Computed values

formula & space group & system & theory & remark & result \\
\hline
ordered SnS$_{0.4}$Se$_{0.6}$ & I4/mmm & cell parameters taken from Pb$_{5}$S$_{2}$Se$_{3}$ & r2SCAN meta-GGA & without LO-TO splitting & highest zone-center phonon 236 cm⁻¹ \\
ordered SnSe$_{1.25}$S$_{0.75}$ & Cm & - & PBEsol+D3(BJ) & doubtful & hole mass (harmonic mean over directions) 0.675 m_e \\
Al2 Ni3 Pd1 Ti2 & P$\bar{4}$m2 & - & r²SCAN+rVV10 & - & density of states within about 0.2 eV of the Fermi level 0.795 states/eV per atom \\
K1 Rh1 Se2 & R3m & under biaxial strain of +1.5% in the (0001) plane & HSE06 hybrid DFT & - & lowest optical phonon at the zone centre (negative if imaginary) 96.20 cm⁻¹ \\
Au1 Cu2 P1 Se4 & I$\bar{4}$2m & - & PET-MAD-S 1.6+D3(BJ) (machine-learned potential) & - & volume 21 Å³ per atom \\
AlN (aluminum nitride) & - & uniaxial [0001] strain of +0.5% & SCAN+rVV10 & - & energy relative to the unstrained cell 0.229 meV/atom; uniaxial stress, positive in tension 1.768 GPa \\
Cu2 Hg1 S1 Se1 Si1 Te2 & Cm & - & r²SCAN+D4 & - & computed band gap 0.3 eV \\
TiNi2In & Fm-3m & - & AM05 & - & lowest optical phonon at the zone centre (negative if imaginary) 127.2 cm⁻¹ \\
NiPSe3 & C2/m & +1.2% biaxial strain in the (001) plane & HSE06 hybrid DFT & not the ground state & magnetic moment 0.4 μB per atom \\
ZnTa2O6 & C2 & - & MACE-MPA-0 (machine-learned potential) & - & elastic Debye temperature 366.6 K \\
Cd1 Mg2 O4 Zn1 & I$\bar{4}$2m & +2.4% (001) biaxial strain, out-of-plane dimension fixed & GGA-PBEsol & doubtful & static dielectric constant 9 \\
ordered Hg$_{0.25}$Cd$_{0.75}$O & Pmmm & - & HSE06 hybrid DFT & - & volume 13 Å³ per atom \\